We ran HSE06 hybrid DFT on substitutional copper in diamond (C) (charge -1, spin 1, about C2v symmetry, nucleus: Cu with 8 C at 1.76 to 2.49 Å, part of the defect and with the most spin) and found that its net spin on the atom (in its Voronoi cell) is 0.604 electrons, its net s spin on the atom (in its PAW sphere) is -0.003 electrons, its net p spin on the atom (in its PAW sphere) is 0.135 electrons and its net d spin on the atom (in its PAW sphere) is 0.414 electrons.
We ran r2SCAN on HSE06 geometries on ruthenium at an interstitial site in Si (charge 0, spin 1, about Td symmetry, nucleus: Si with 4 Si at 2.35 to 2.36 Å, 4.73 Å from the atom with the most spin, mean of 4 alike) and found that its net spin on the atom (in its Voronoi cell) is -0.003 electrons.
When boron replacing carbon next to nitrogen replacing carbon in 4H-SiC in P6₃mc (4H polytype, charge +1, spin 1/2, on the hexagonal site of C and the quasi-cubic site of C, about C1 symmetry, nucleus: Si with 2 C at 1.87 Å, 1 N at 1.91 Å and 1 B at 1.92 Å, 1.92 Å from the atom with the most spin) is calculated with DD-PBE0 on HSE06 geometries, the net spin on the atom (in its Voronoi cell) is 0.006 electrons.
We ran HSE06 hybrid DFT on fluorine replacing oxygen next to an indium vacancy defect in bixbyite In₂O₃ (charge -1, spin 1/2, on the In site with 6 O at a mean 2.19 Å, about C1 symmetry, nucleus: In with 6 O at 2.05 to 2.28 Å, 2.28 Å from the atom with the most spin) (remark: this charge is never the stable one) and found that its net spin on the atom (in its Voronoi cell) is -0.005 electrons, its net s spin on the atom (in its PAW sphere) is -0.002 electrons and its net p spin on the atom (in its PAW sphere) is -0.005 electrons.